compound, system, functional, remark, result
Co(0001) (clean surface), "reaction AlMe2(OiPr) → AlMe(OiPr)* + Me* (AlMe2(OiPr) = isopropoxodimethylaluminium), surface cell area 0.84 nm²", r²SCAN+rVV10, not checked against measurements, ΔE_rxn (separated reactants → adsorbed products) -2.33 eV
SiHI* → SiH* + I* on the Si-terminated C54-TiSi2(111) surface, -, r²SCAN+rVV10//rev-vdW-DF2, not checked against measurements, Δ_rE for separately adsorbed species -0.03 eV
bond scission of adsorbed OCHNCH(O)CO that gives OCHNCHCO* and O* on copper (111), -, r²SCAN+rVV10//rev-vdW-DF2, not checked against measurements, Δ_rE for separately adsorbed species 0.15 eV
bare Mo(110), "reaction Mo(NtBu)2(NMe2)2 → Mo(NtBu)2(NMe2)* + NMe2* (Mo(NtBu)2(NMe2)2 = bis(tert-butylimido)bis(dimethylamido)molybdenum) at a full inhibitor layer of (dimethylamino)trimethylsilane (bound by SiMe3(NMe2) → SiC5H14N* + ½ H2; 2.0 per nm²), 1.54 nm² cell", optB88-vdW//r²SCAN+rVV10, "not checked against measurements; a product has no bond to the surface, and might desorb; the inhibitors move aside, over an unknown barrier", ΔE_rxn (separated reactants → adsorbed products) -0.26 eV
decomposition of adsorbed Al(CH3)Br to adsorbed AlBr and adsorbed CH3 on the W(110) surface, -, RPBE//rev-vdW-DF2, this method puts whole depositions too far uphill; a bond is so stretched that an adsorbate may be little more than its pieces, Δ_rE for separately adsorbed species -0.10 eV
*CH3CH2CH2CH → *CH3CH2CH2C + *H on the Al/Rh-terminated RhAl(110) facet, -, rev-vdW-DF2, not checked against measurements, Δ_rE for separately adsorbed species -0.15 eV
bond scission of adsorbed CH2CH that gives C2H2* and H* on ruthenium (10-15), -, rev-vdW-DF2, not checked against measurements, Δ_rE for separately adsorbed species -0.61 eV
reaction HMe-amd* → Me-amd* + H* on Sc/Si-terminated ScSi(010) (axes c < a < b), "HMe-amd: N,N'-dimethylacetamidine, Me-amd: N,N'-dimethylacetamidinate", r²SCAN+rVV10//rev-vdW-DF2, not checked against measurements; the program warned about an electronic state, Δ_rE for separately adsorbed species -1.36 eV
reaction Ni(CH2CHCH2)(Cp)* → Ni(Cp)* + CH2CHCH2* on Al/Ni-terminated NiAl(110), -, optB88-vdW//rev-vdW-DF2, this method puts whole depositions too far uphill, Δ_rE for separately adsorbed species -1.30 eV
Rh(CH2CHCH2)2* + O* -> Rh(CH2CHCH2)* + CH2CH(CH2)O* on Rh (211), -, optB88-vdW//rev-vdW-DF2, this method puts whole depositions too far uphill, Δ_rE for separately adsorbed species 0.85 eV
a-SiO2 with OH:Si = 1:6 (Si36O75H6 cell), "reaction Si-OH + NH3 → Si-NH2 + H2O of one molecule with one Si-OH bond, scission of one typical 1.61 Å bond, first shell of attacked Si: 4 O, of departing O: 1 H + 1 Si, O-centered angle involving this bond 119°", rev-vdW-DF2 on r²SCAN+rVV10 geometries, the same calculation in r2SCAN+rVV10 missed its lab check on reaction energies; the glass is a bond-switching model, "E_products − E_reactants (free molecule and empty glass as reactants, byproduct removed to the gas phase) 0.41 eV"
"hydrogenation of the surface acac ligand to Hacac* by HCOOH*, leaving HCOO*, on Ni(111)", "Hacac: acetylacetone (enol), acac: acetylacetonate", rev-vdW-DF2, not checked against measurements, Δ_rE for separately adsorbed species -0.25 eV
reaction Ir(CH2CHCH2)2* → Ir(CH2CHCH2)* + CH2CHCH2* on Si-terminated IrSi(011) (axes b < a < c), -, optB88-vdW//rev-vdW-DF2, this method puts whole depositions too far uphill, Δ_rE for separately adsorbed species -0.57 eV
surface reaction SiF(ads) + H(ads) → HF(ads) + Si(ads) on Si-terminated PtSi(011) (lattice parameters b < a < c), -, rev-vdW-DF2, not checked against measurements, Δ_rE for separately adsorbed species 1.94 eV
Ta(CH3)2Cl* dissociation to Ta(CH3)Cl* + CH3* on Al3Ta(110)-Al, -, r²SCAN+rVV10//rev-vdW-DF2, this method puts whole depositions too far uphill, Δ_rE for separately adsorbed species 0.26 eV
reaction IrO(cod)* → IrO* + cod* on Ir(111), "cod: 1,5-cyclooctadiene", r²SCAN+rVV10//rev-vdW-DF2, this method puts whole depositions too far uphill, Δ_rE for separately adsorbed species 0.05 eV
SiClOH* → SiOH* + Cl* on the Si-terminated tetragonal WSi2(112) surface, -, r²SCAN+rVV10//rev-vdW-DF2, not checked against measurements, Δ_rE for separately adsorbed species -0.24 eV
reaction H2* + Br* → HBr* + H* on Al-terminated Al3Ti(110), -, optB88-vdW//rev-vdW-DF2, not checked against measurements, Δ_rE for separately adsorbed species 1.22 eV
the reaction Hf(N(CH3)2)* → Hf* + N(CH3)2* on Hf/N-terminated HfN(100), -, RPBE//rev-vdW-DF2, this method puts whole depositions too far uphill; the program warned about an electronic state, Δ_rE for separately adsorbed species 0.63 eV
clean (100)-oriented TiN surface, "reaction MoCl5 → MoCl4* + Cl* at a full inhibitor layer of acetylacetone (enol) (bound by Hacac → C5H7O2* + ½ H2; 3.4 per nm²), less one molecule per cell,, surface cell area 1.78 nm²", r²SCAN+rVV10, not checked against measurements, ΔE_rxn (separated reactants → adsorbed products) -5.31 eV
reaction AlH(N(CH3)2)2* → Al(N(CH3)2)2* + H* on Al/Co-terminated CoAl(110), -, rev-vdW-DF2, this method puts whole depositions too far uphill, Δ_rE for separately adsorbed species 0.04 eV
"H atom transfer from adsorbed CH3NCH2 to the Si-terminated TaSi2(10-12) surface, leaving CH3NCH*", -, optB88-vdW//rev-vdW-DF2, not checked against measurements, Δ_rE for separately adsorbed species 0.11 eV
a-Al2O3 slab with 7.2 surface OH per nm², "reaction O-H* + MoOF4 → O-MoOF3* + HF at a full inhibitor layer of aniline (bound by aniline + OH* → C6H6N* + H2O; 4.5 per nm²), less one molecule per cell,, surface cell area 1.11 nm²", rev-vdW-DF2//r²SCAN+rVV10, not checked against measurements; one patch of a glass that a learned potential made; other bonds change too; the slab has a lower form, reaction energy from the separated reactants to the separated products -0.23 eV
"O atom transfer from adsorbed CH3CO to the Al-terminated RuAl(100) surface, leaving CH3C*", -, r²SCAN+rVV10//rev-vdW-DF2, not checked against measurements, Δ_rE for separately adsorbed species 0.33 eV
formation of CH3* and SiF* from SiFCH3* on (10-11)-oriented hexagonal MoSi2 with a terminating Si layer, -, RPBE//rev-vdW-DF2, not checked against measurements, Δ_rE for separately adsorbed species -0.12 eV
amorphous Si3N4 with 4.3×10¹⁴ cm⁻² NH2 and 4.3×10¹⁴ cm⁻² NH, "reaction [CHO2]* + Mo(CO)6 → [CHO2]Mo(CO)5* + CO at a full inhibitor layer of HCOOH (bound by HCOOH + NH2* → CHO2* + NH3; 4.3 per nm²), surface cell area 1.16 nm²", HSE06-D3(BJ)//r²SCAN+rVV10, not checked against measurements; its edge-sharing tetrahedra may be unusually reactive; one patch of a glass that a learned potential made; the slab has a lower form, ΔE_rxn (separated reactants → adsorbed products) 0.23 eV
reaction MoBr* + H* → Mo* + HBr* on Si-terminated Mo5Si3(110), -, RPBE//rev-vdW-DF2, this method puts whole depositions too far uphill, Δ_rE for separately adsorbed species 2.26 eV
"SiCl3F_ad → SiCl3_ad + F_ad on RhSi(011) (MnP-type, Si-terminated, axes b < a < c)", -, rev-vdW-DF2, not checked against measurements, Δ_rE for separately adsorbed species -1.15 eV
amorphous SiO2 with 1.4 free OH per nm², "etch step (*O)3Si(OH) + HF(g) + H2O(g) → (*O)3SiF + H2O(g) + H2O(g) (HF replacing OH, with H2O as the proton's relay), at the Si that starts bonded to O at 1.62, O at 1.64, O at 1.64 and O at 1.66 Å, whose 1.62 Å bond breaks, 1.45 nm² cell", r²SCAN+rVV10, "not checked against measurements; one patch of a glass that a learned potential made; one site of one small amorphous model; other bonds change too; the surface is metastable, as it has a lower form", reaction energy from separated reactants to separated products -0.42 eV; reaction energy before product desorption (relative to isolated reactants) -1.30 eV; energy to remove the two co-adsorbed product molecules to the gas phase 0.88 eV
a-Ta2O5 slab with 4.7 surface OH per nm², "reaction [C4H9S]* + MoCl5 → Cl* + [C4H9S]MoCl4 at a full inhibitor layer of butanethiol (bound by BuSH + OH* → C4H9S* + H2O; 3.1 per nm²), surface cell area 1.27 nm²", optB88-vdW//r²SCAN+rVV10, not checked against measurements; in the adsorbed product the ligand only bridges to the surface; one patch of a glass that a learned potential made; other bonds change too; the slab has a lower form, ΔE_rxn (separated reactants → adsorbed products) -1.33 eV
"Cu2O(100) model of the Cu native oxide, with 5.6 bridging OH sites per nm²", "reaction C6H11* + H2 → C6H12 + H* at a full inhibitor layer of 3-hexyne (bound by hexyne + H* → C6H11*; 2.8 per nm²), surface cell area 1.43 nm²", optB88-vdW//r²SCAN+rVV10, r2SCAN+rVV10 missed its lab check on layers' densities and losses; the gaseous product is hardly bound there, ΔE_rxn (separated reactants → adsorbed products) 0.97 eV
"Si(100)-(2×1), with one H on each dimer atom", "etch step H(g) → H (on its neighbour Si), with the surface's Si-Si parted (the first reaction of H• near the Si-Si back bond of (*Si)2(*SiH)SiH), 1.18 nm² cell", HSE06-D3(BJ)//r²SCAN+rVV10 with a ωB97M-V cluster correction, not checked against measurements, reaction energy referenced to the separated reactants -0.96 eV